Calculated properties

| compound | space group | system | functional | remark | surface energy [J/m2] | lab value |
|---|---|---|---|---|---|---|
| Li7CuGa8Te16 | P-4 | (100) surface | r2SCAN meta-GGA | - | 0.33 | - |
| SrPd2As2 | I4/mmm | (110) surface | r2SCAN meta-GGA | - | 0.82 | - |
| La₂BN₃ (100) | #14 | - | r2SCAN meta-GGA | - | 0.72 | - |
| Y₈SnTa₃O₂₁ (111̄) | #5 | - | r2SCAN meta-GGA | - | 1.08 | - |
| HfTiW₄ (331) | #216 | - | r2SCAN meta-GGA | - | 3.35 | - |
| CoGaAl₂O₆ (011) | #7 | no spin | r2SCAN meta-GGA | - | 1.78 | - |
| KBaAlMoO₆ (211) | #216 | - | r2SCAN meta-GGA | - | 1.07 | - |
| Ca₅MgWO₆F₆ (111) | #1 | - | r2SCAN meta-GGA | - | 0.60 | - |
| Y₉Co₈Ga₇ (102̄) | #6 | - | r2SCAN meta-GGA | - | 1.11 | - |
| Sc₄CuAu₃ (211) | #229 | - | r2SCAN meta-GGA | - | 1.39 | - |
| Co₃Si (110) | #63 | - | r2SCAN meta-GGA | - | 2.07 | - |
| SC16 gallium arsenide (312) | - | - | r2SCAN meta-GGA | - | 0.63 | GaAs (F-43m): surface energy = 0.76 J/m² ((110) face, fracture surface energy) |
| Na₃BN₂ (102̄) | #14 | - | r2SCAN meta-GGA | - | 0.58 | - |
| Zn15GeTe16 | I-43m | (321) surface | r2SCAN+rVV10 | perhaps lowered by a distortion | 0.49 | - |
| MgTlAs | P21/m | (001) surface | r2SCAN meta-GGA | - | 0.26 | - |
| TiMo2Au | P42/mmc | (211) surface | r2SCAN meta-GGA | - | 2.31 | - |
| Bi₄SbS₇ (101̄) | #8 | - | r2SCAN+rVV10 | perhaps lowered by a distortion | 0.36 | - |
| LiLa2TaO6 | P21/c | (011) surface | r2SCAN meta-GGA | - | 0.88 | - |
| Ni₃Nb₇O₂₀ (001) | #2 | - | r2SCAN meta-GGA | - | 1.23 | - |
| Bi₄Cu₈O₄S₇ (001) | #139 | - | r2SCAN+rVV10 | - | 0.22 | - |
| HgAl₄ (001) | #59 | - | r2SCAN meta-GGA | - | 0.25 | - |
| NbMo2O6 | P42/mnm | (110) surface | r2SCAN meta-GGA | - | 1.23 | - |
| KNaLi₄Sb₂ (011̄8) | #166 | - | r2SCAN+rVV10 | - | 0.49 | - |
| In2WO6 | P321 | (11-21) surface | r2SCAN meta-GGA | - | 1.04 | - |